{"compound": "Ga2 O3", "system": "(100)-oriented slab, roughly 12 Å in thickness, outermost Ga sites occupied by In", "method": "PBEsol+D3(BJ)", "ionization energy [eV]": 6.74}
{"compound": "Ge1 O8 Si1 Sn2", "space_group": "Cmm2, no. 35", "system": "neutral antisite Si on the Sn sublattice (site 2 of 2), 24-atom simulation cell, with respect to the elemental phases", "method": "LDA", "remark": "doubtful: it includes the strain energy of another functional's geometry", "defect formation energy [eV]": -1.09}
{"compound": "Co2NiRhAg4Cu8", "space_group": "P4mm", "method": "LDA", "net moment [μB/atom]": 0.17}
{"compound": "(0001) Fe2 Ni9 Pt1 surface", "space_group": "P-3m1, no. 164", "system": "18.6 Å thick layer", "method": "PW91", "net moment [μB/atom]": 1.02}
{"compound": "zinc-blende GaP", "space_group": "F-43m, no. 216", "method": "GGA-PBE", "calculated band gap [eV]": 1.56, "measured": "band gap 2.25 eV (zincblende, indirect)"}
{"compound": "Cd2 S1 Se1", "space_group": "Cm, no. 8", "method": "GGA-PBE", "remark": "doubtful", "static permittivity": 11.6}
{"compound": "(100) In1 N4 Sc1 Y2 surface", "space_group": "I-4m2, no. 119", "system": "4.8 Å thick layer", "method": "PBE0+D3(BJ)", "calculated smallest direct gap [eV]": 2.621}
{"compound": "4H-SnS₂", "system": "2D slab, 3-layer-thick film", "method": "TPSS", "ionization energy [eV]": 6.73, "measured": "SnS2 (P-3m1): ionisation energy 6.44 eV (single crystal, 300 K, slight surface contamination, possible band bending, XPS)"}